Calculated properties

compound; symmetry; system; functional; result
ordered Ga0.125Al0.875N; #8; substitutional Hf impurity at the Al site, an ordered alloy, on the 4b site with 4 N neighbours at a mean 1.89 Å; DD-RSH-CAM; "distance from the Hf atom to its nearest neighbour, N (charge +1) 2.03 Å; displacement of the Hf atom from the lattice site (charge +1) 0.07 Å; distance from the Hf atom to its nearest neighbour, N (charge 0) 2.03 Å; displacement of the Hf atom from the lattice site (charge 0) 0.16 Å; distance from the Hf atom to its nearest neighbour, N (charge -2) 2.01 Å; displacement of the Hf atom from the lattice site (charge -2) 0.39 Å"
YAl3N4; Cm; Hf on Y's site, an ordered alloy; r²SCAN; "distance from the Hf atom to its nearest neighbour, N (charge +1) 1.98 Å; displacement of the Hf atom from the lattice site (charge +1) 0.01 Å"
hexagonal BN; -; substitutional Hf impurity at the B site; r2SCAN+rVV10; "distance from the Hf atom to its nearest neighbour, N (charge +1) 1.92 Å; displacement of the Hf atom from the lattice site (charge +1) 1.07 Å; distance from the Hf atom to its nearest neighbour, N (charge 0) 1.95 Å; displacement of the Hf atom from the lattice site (charge 0) 1.20 Å; distance from the Hf atom to its nearest neighbour, N (charge -1) 2.02 Å; displacement of the Hf atom from the lattice site (charge -1) 1.29 Å"